- NbCoRu₂ [P4/mmm, #123]: r²SCAN interband ε2 (3 eV) 29, interband ε2 (5 eV) 11
- Zr₄TiZn [Cmmm, #65]: r²SCAN interband ε2 (3 eV) 15, interband ε2 (5 eV) 8.2
- BaSr2Zn2Ga2 [R-3m]: r2SCAN+rVV10 interband ε2 (3 eV) 3.4, interband ε2 (5 eV) 4.9
- Sr₂Ca₆PtAg [Fm3̄m, #225]: r²SCAN interband ε2 (3 eV) 2.7, interband ε2 (5 eV) 2.3
- LaMg2Cu2Sn2 [R-3m]: r²SCAN interband ε2 (0.5 eV) 3.6, interband ε2 (0.75 eV) 9.4, interband ε2 (1 eV) 18, interband ε2 (1.25 eV) 26, interband ε2 (1.5 eV) 25, interband ε2 (2 eV) 12
- La₃Ga₂Al₉ [Immm, #71]: r²SCAN interband ε2 (3 eV) 17, interband ε2 (5 eV) 6.6
- Ba₂Ag₃Sn₅ [P4̄m2, #115]: r²SCAN interband ε2 (0.5 eV) 61, interband ε2 (0.75 eV) 31, interband ε2 (1 eV) 32, interband ε2 (1.25 eV) 21, interband ε2 (1.5 eV) 26, interband ε2 (2 eV) 24
- BaPtGa₆ [P4/mmm, #123]: r²SCAN interband ε2 (0.5 eV) 66, interband ε2 (0.75 eV) 53, interband ε2 (1 eV) 41, interband ε2 (1.25 eV) 30, interband ε2 (1.5 eV) 17, interband ε2 (2 eV) 19
- Ta₃Nb₂Au [P4/mmm, #123]: r²SCAN interband ε2 (0.5 eV) 123, interband ε2 (0.75 eV) 76, interband ε2 (1 eV) 47, interband ε2 (1.25 eV) 34, interband ε2 (1.5 eV) 26, interband ε2 (2 eV) 16
- Sr2In3Al [P3m1]: r²SCAN interband ε2 (3 eV) 14, interband ε2 (5 eV) 3.3
- Ca₂LaAl₉ [R3̄m, #166]: r²SCAN interband ε2 (0.5 eV) 117, interband ε2 (0.75 eV) 75, interband ε2 (1 eV) 59, interband ε2 (1.25 eV) 46, interband ε2 (1.5 eV) 40, interband ε2 (2 eV) 24
- Zr8C3ON3 [R-3m]: r²SCAN interband ε2 (3 eV) 7.1, interband ε2 (5 eV) 7.2
- SrCa₈Rh₂ [C2/m, #12]: r²SCAN interband ε2 (0.5 eV) 73, interband ε2 (0.75 eV) 42, interband ε2 (1 eV) 27, interband ε2 (1.25 eV) 16, interband ε2 (1.5 eV) 10, interband ε2 (2 eV) 6.8
- SrCuGe [P6̄m2, #187]: r²SCAN interband ε2 (3 eV) 3.5, interband ε2 (5 eV) 5.6
- La2Pd2Se [R-3m]: r2SCAN+rVV10 interband ε2 (3 eV) 14, interband ε2 (5 eV) 7.5
- Ba₂Cu₃InGe₄ [P4̄m2, #115]: r²SCAN interband ε2 (0.5 eV) 66, interband ε2 (0.75 eV) 26, interband ε2 (1 eV) 16, interband ε2 (1.25 eV) 12, interband ε2 (1.5 eV) 12, interband ε2 (2 eV) 14